Simulation summary

GaTaO₄ (gallium orthotantalate) [I4₁md, tetragonal], substitutional tungsten impurity at the tantalum site, 1 in every 8 substituted / HSE06 (remark: doubtful: the result may have an error that comes from the set-up or the analysis) / largest single-site spin moment (m_max) 0.530 μB
NbW₂(100) surface [Cmmm, orthorhombic], 4.8 Å slab / r²SCAN / workfunction 3.9 eV
ordered Ba₀.₅Sr₀.₅Al₂O₄ [Imm2, orthorhombic], neutral oxygen monovacancy (site 2 of 3), pure-element reservoirs, 28-atom supercell / PBEsol / formation energy 5.9 eV
Ir₂SbAsS₂ [P2₁, monoclinic] / TASK / directional harmonic mean hole mass ⟨1/m_h*⟩⁻¹ 0.480 m0
ordered In₀.₂Ga₀.₈As₀.₆Sb₀.₄(112̄0) surface [R3m, rhombohedral], 4.2 Å slab / SG4 / EA 3.6 eV
RuAsO4 [I41md] / r²SCAN / a 6.345 angstrom / c-axis lattice parameter 6.014 angstrom
SnO (tin(II) oxide) [Pca2₁, orthorhombic], nanosheet, 2-layer slab / rev-vdW-DF2 / calculated minimum direct band gap 2.160 eV [experiment: bulk SnO (P4/nmm): smallest direct gap = 2.27 eV]
Ga₃Al₂N₂As₃(112̄0) surface [R3m, rhombohedral], 5.5 Å slab / HSE06 / ionization energy 5.5 eV
wolframite nickel tungsten oxide, substitutional sodium impurity at the tungsten site, 1 in every 4 substituted / CAM-B3LYP (remark: not the ground state) / calculated largest spacing between adjacent energy levels near the Fermi level 3.132 eV / calculated HOMO-LUMO energy gap ΔE_HL 3.132 eV / total spin moment m_s of the cell 5 μB / largest single-site spin moment (m_max) 1.031 μB [experiment: undoped NiWO4 (wolframite, P2/c): band gap = 2.97 eV]
VCo₂Ga₃ [P4/mmm, tetragonal] / PBEsol / volume 12 Å³ per atom
In5GaP6 [P2], As substituting for P (next to 1 Ga and 3 In), 1 in 12 / HLE17 / calculated largest spacing between adjacent energy levels near the Fermi level 0.927 eV / calculated HOMO-LUMO energy gap ΔE_HL 0.927 eV
BiRhBr₆ [C2, monoclinic], nanosheet, 3-layer slab / HSE06+D3 / ⟨d_NN⟩ 2.536 angstrom / geometric thickness (center to center of the outermost atoms) 15.81 angstrom / mean interlayer spacing ⟨d⟩ 6.396 angstrom
Hf₂MoPtSi₂(110) surface [Pmc2₁, orthorhombic], 10.1 Å slab / r²SCAN+SOC / mean density of states in a window of roughly ±0.2 eV centred on E_F 0.615 states/eV per atom
Sc₃Ru₄Si [P4/mmm, tetragonal] / PBEsol / mean density of states in a window of roughly ±0.4 eV centred on E_F 0.727 states/eV per atom
Rh₂ZnIn₅(001) surface [P4₂/m, tetragonal], 7.1 Å slab / PBEsol / mean density of states in a window of roughly ±0.2 eV centred on E_F 0.550 states/eV per atom
InGaZnO₄ (indium gallium zinc oxide) [R3m, rhombohedral], substitutional beryllium impurity at the indium site, 1 in every 4 substituted / TASK / calculated largest spacing between adjacent energy levels near the Fermi level 2.981 eV / calculated HOMO-LUMO energy gap ΔE_HL 0.000 eV [experiment: undoped InGaZnO4 (R-3m): band gap = 3.5 eV (single crystal)]